DFT results

At the r2SCAN with half a core hole level, an O atom (neighbours Ga at 1.82 Å (which has 4 O), Zn at 1.95 Å (4 O), In at 2.02 Å (6 O), In at 2.61 Å (6 O); 3.82 Å from the defect) at an O vacancy (charge +2; the missing O was bonded to 1 In, 1 Ga and 1 Zn; nearest metals Zn at 2.3 Å, In at 3.3 Å, Ga at 3.3 Å and In at 3.6 Å) in low-density a-InGaZnO4 (ρ = 4.75 g/cm³) (broadening of 1 eV, energy axis shifted so the ZnO peak matches experiment) (remark: such values missed their lab check; a learned potential made the glass) shows an oxygen K-edge XAS onset (0.25 Mb cross-section threshold) of 532.13 eV, an O K-edge XAS intensity-weighted average energy (IWAE, 528–548 eV) of 539.08 eV, an energy of the 1st of 4 peaks in the oxygen K-edge X-ray absorption spectrum of 535.3 eV, a position of the 2nd of 4 oxygen K-edge absorption peaks of 538.5 eV, an energy of the 3rd of 4 peaks in the O K-edge XAS spectrum of 542.7 eV and an O K-edge XAS peak position (4th of 4 peaks) of 547.3 eV.